{"formula": "HgBe₃S₂Se₂", "sg": "Cmm2", "xc": "HISS", "polycrystalline transverse sound velocity [km/s]": 2.860, "Debye temperature from elastic constants [K]": 360.9}
{"formula": "potassium tellurate", "sg": "I4/mmm", "xc": "MACE-MPA-0 (machine-learned potential)", "shear modulus (VRH average) [GPa]": 35.17, "Young's modulus (Voigt–Reuss–Hill average) [GPa]": 83.19, "C11 [GPa]": 159.8, "C12 [GPa]": 19.57, "C13 [GPa]": 16.79, "C33 [GPa]": 41.76}
{"formula": "LiAlSe2", "sg": "I-42d", "xc": "HSE06+BSE", "index of refraction n at a wavelength of 589 nm accounting for electron-hole attraction": 2.424}
{"formula": "ordered In₀.₅Ga₀.₅P₀.₅Sb₀.₅", "sg": "R3m", "xc": "PET-MAD-S 1.6 (machine-learned potential)", "E_f [eV per atom]": -0.24}
{"formula": "GaInAsBi", "sg": "P3m1", "xc": "LDA", "E_f [eV per atom]": -0.08}
{"formula": "LiBiSSe", "sg": "R3m", "xc": "PET-OMAD-S (machine-learned potential)", "average volume per atom [Å³/atom]": 22.0}
{"formula": "ordered ZnS₀.₇₅Te₀.₂₅", "sg": "I-42m", "xc": "r2SCAN+D4", "E_f [eV per atom]": -0.88}
{"formula": "ordered KSe₀.₅S₀.₅", "sg": "P6₃mc", "case": "+4.5% biaxial strain parallel to (0001), zero out-of-plane strain", "xc": "HSE06", "calculated band gap Eg [eV]": 2.18}